Computed values

| compound | space group | system | functional | magnetic moment [μB per atom] |
|---|---|---|---|---|
| AlLaMgMn2 | #22 | - | AM05 | 0.38 |
| MnNi5 | #65 | strained +2.25% in shear between [100] and [010] | r²SCAN+rVV10 | 1.17 |
| MgNiO2 | #123 | - | SOGGA | 0.02 |
| VZn3 | #63 | - | WC | 0.18 |